Computed values

## monoclinic Sn₂NiCu₃Ag₂ in Pm, no. 6, V_Ag (q = 0) center (next to 2 Ag, 4 Cu, 2 Ni and 4 Sn), 32-atom host supercell, chemical potentials taken from the elemental phases
PBEsol results
formation energy: 0.37 eV

## orthorhombic Cu₃Fe₂Ni₃ in Cmmm, no. 65
EAM (force field) results
G_VRH: 58.67 GPa
modulus of elasticity (Hill average): 153.1 GPa
highest Γ-point phonon frequency of the simulation cell: 293.2 1/cm
VRH Poisson's ratio: 0.305
longitudinal wave velocity of the polycrystalline aggregate: 4.927 km/s
transverse sound velocity vt of the polycrystalline aggregate: 2.610 km/s

## BaSiGe in P213
PBEsol results
formation energy per atom: -0.46 eV per atom

## tetragonal PtRu₂Ti₃ in P4/mmm, no. 123
r²SCAN results
V/N: 14.8 Å³ per atom